Computed values

Calculations on orthorhombic ordered Sn₀.₅Ge₀.₂₅Si₀.₂₅O₂ in Imm2 with HSEsol yield a calculated E_g (direct) of 3.708 eV and a hole effective mass m_h* harmonically averaged over directions of 1.346 mₑ.